Calculated properties

| Formula | Symmetry | Functional | V/N [Å^3/atom] |
|---|---|---|---|
| BiPb2NbO6 | Pmm2 | r²SCAN | 17 |